Compound  System  Theory  Zero-point vibrational energy [kJ/mol]  CN(Ag)
[Ag(C$_2$H$_3$O$_2$)$_2$]- (solvent: water)  linear, singlet, ligand bound by 2 carboxyl O; ligand, in any protonation state: acetate  B3LYP-D4/C-PCM with no outer waters  260.9  2